Simulation summary

According to PBEsol+DMFT, RuTlF6 in R-3m, no. 166 has a highest long-lived on-site d-electron moment in the paramagnetic (PM) phase of 2.666 Bohr magnetons and a largest instantaneous d-shell moment m_inst of 2.877 Bohr magnetons.